{"compound": "Br3ClV", "space_group": "Pmn2_1", "system": "external pressure of 1 GPa", "method": "rVV10", "atomic volume [Å³ per atom]": 29}